Simulation summary

When CuPbSe<sub>3</sub>Y (Cmcm) is calculated with r²SCAN, the density ρ is 6.80 g cm⁻³, the energy relative to competing phases is -6 meV/atom and the E<sub>coh</sub> per atom is 4.26 eV atom⁻¹. Experimentally, CuPbSe3Y (orthorhombic) has a density of 6.9279 g/cm³ (calculated from X-ray cell).

When FLiRaSe (R-3m) is calculated with HSE, the theoretical band gap E<sub>g</sub> is 3.54 eV.

We ran r2SCAN linear response, mean field on FeF<sub>3</sub> (iron(III) fluoride) (I4/mcm) and found that its T_N^MFA (linear response) is 716 K.

When hexagonal lanthanum chloride is calculated with r²SCAN, the electronic contribution to the dielectric constant from r2SCAN is 3.55. In experiments on it, the electronic permittivity is 3.71 (hexagonal, single crystal, along c, IR reststrahlen reflection fit).

When Ba3WO6 (P21/c) is calculated with r²SCAN, the mean atomic volume is 17.0 Å³ per atom.

We ran r²SCAN on α-lithium aluminate (R-3m) and found that its theoretical band gap E<sub>g</sub> is 7.47 eV.

When CdCN<sub>2</sub> (cadmium cyanamide) (R-3m) is calculated with HSE, the theoretical lowest direct bandgap is 3.68 eV, the density ρ is 4.75 g cm⁻³ and the energy relative to competing phases is 99 meV/atom.

We ran r²SCAN on MnSb<sub>2</sub>Sr (P4/nmm) and found that its mean atomic volume is 28.5 Å³ per atom.